First-principles data

* SiGe in P-6m2, +2.4% biaxial strain in the (10-10) plane: LDA lowest optical phonon at the zone centre (negative if imaginary) 56.72 cm⁻¹
* α-sodium azide, at 1.5 GPa: PBEsol lowest optical phonon at the zone centre (negative if imaginary) 139.1 cm⁻¹, mean electronic relative permittivity 2.498, long-wavelength refractive index (mean over directions) 1.580 [observed: NaN3 (R-3m) at ambient pressure: electronic permittivity = 2.2, refractive index = 1.52 (along c)]
* boron monophosphide in P6̄m2, No. 187, +2% biaxial strain in the (0001) plane, other dimensions held: LDA lowest optical phonon at the zone centre (negative if imaginary) 41.23 cm⁻¹
* GaInP₂ in P3m1, No. 156, +1.6% biaxial strain in the (0001) plane, other dimensions held: PBE lowest optical phonon at the zone centre (negative if imaginary) 62.47 cm⁻¹
* BaCaO₆Sn₂ in Amm2, No. 38: rigid-ion Morse (force field) lowest optical phonon at the zone centre (negative if imaginary) -32.59 cm⁻¹
* Al2O3 in P3121: PBEsol lowest optical phonon at the zone centre (negative if imaginary) 105.5 cm⁻¹, mean electronic relative permittivity 2.790, long-wavelength refractive index (mean over directions) 1.670, birefringence (extraordinary less ordinary index) 0.006 [observed: Al2O3 (R-3c): electronic permittivity = 3.1 (single crystal, 300 K); Al2O3 (sapphire, R-3c): refractive index = 1.76 (visible), size of the birefringence = 0.008 (single crystal, at 1053 nm)]
* MgO₂Zn in P3m1, No. 156: LDA lowest optical phonon at the zone centre (negative if imaginary) 134.5 cm⁻¹, mean electronic relative permittivity 3.716
* InN₂Sc in R3̄m, No. 166, -1.2% uniaxial strain along [1-100]: PET-MAD-S 1.6+D3(BJ) (machine-learned potential) lowest optical phonon at the zone centre (negative if imaginary) 158.7 cm⁻¹